r2SCAN meta-GGA predicts that Au-197 Moessbauer spectrometry of NiPt8Au2 (space group C2/m, No. 12) has a QS(Au) of -0.27 mm/s, an EFG Vzz (Au) of -2.39 ×10²¹ V/m² and an EFG asymmetry (Au) of 0.71.

r2SCAN meta-GGA gives Ir-193 Moessbauer spectrometry of Fe5Ir (space group Cmmm, No. 65) a QS(Ir) of 0.54 mm/s, an EFG Vzz (Ir) of 3.47 ×10²¹ V/m² and an EFG asymmetry (Ir) of 0.30.